r2SCAN+rVV10 predicts that the etch step (*Ge)SiH(OH)2 + HF(g) + H2O(g) → *GeH + H2O(g) + SiHF(OH)2(g) (HF breaking the last Si-Ge back bond, with H2O as the proton's relay) on hydrogen-terminated germanium (111) with one Ge-H bond per top-layer atom (supercell cross-section 1.25 nm²) has a Δμ_⊥ per cell (outward positive, post-step minus pre-step surface, any gas product gone) of 0.23 e Å.
r2SCAN+rVV10 gives the etch step (*Si)(*SiH)2Si• + C2F6(g) → (*Si)(*SiH)2SiF + CF3(CF2)(g) (the dangling bond taking F from C2F6) on Si(110), with one H on each top Si atom (1.25 nm² cell) a transition-state shift in the cell's outward dipole moment, referenced to the surface before the step of 0.07 e Å, a charge q on the reacting Si at the TS geometry by Hirshfeld partitioning of 0.08 e, a charge q on the reacting F at the TS geometry by Hirshfeld partitioning of -0.15 e, a charge q on the reacting C at the TS geometry by Hirshfeld partitioning of 0.23 e and a Δμ_⊥ per cell (outward positive, post-step minus pre-step surface, any gas product gone) of -0.09 e Å.
r2SCAN+rVV10 predicts that the etch step (*O)SiF2(CH3) + HF(g) + NH3(g) → *OH + NH3(g) + SiF3(CH3)(g) (HF breaking the last Si-O back bond, with NH3 as the proton's relay) on α-cristobalite SiO2(101) with 4.9 single silanols per nm² (1.63 nm² cell) (remark: the saddle covers only a later part of the step) has a transition-state shift in the cell's outward dipole moment, referenced to the surface before the step of 0.02 e Å.
r2SCAN+rVV10 predicts that the etch step H2O2(g) → H2O (near the surface, with no covalent bond to it) + O (on the site's neighbour Ge and a further Ge), with the surface's Ge-Ge parted (the first reaction of H2O2 near the Si-Ge back bond of (*Ge)(*GeH)(*Si)SiH) on Si0.5Ge0.5(100)-(2×1), with one H on each dimer atom (near the site: one Ge that starts bonded to Si at 2.40, Ge at 2.43, Ge at 2.45 and Ge at 2.45 Å, 1.22 nm² cell) (remark: one random arrangement of the alloy) has a transition-state shift in the cell's outward dipole moment, referenced to the surface before the step of -0.14 e Å and a charge q on the reacting Ge at the TS geometry by Hirshfeld partitioning of 0.05 e.